Calculated properties

2H-WS2, Br atom occupying a S lattice site, under +2.4% of biaxial strain in the (0001) plane, 6.25% Br; PBE+D3(BJ); lattice parameter a 3.229 Å; cell length c 12.12 Å; average bond length at the dopant site (3 nearest neighbors) 2.654 Å; atomic volume change ΔΩ/Ω_0 0.762 %
Cr3Si-type Mo3Os, Ru atom occupying an Os lattice site, 1 in 8; DFT (PBEsol); lattice parameter a 4.941 Å; average bond length at the dopant site (12 nearest neighbors) 2.762 Å; atomic volume change ΔΩ/Ω_0 -0.094 %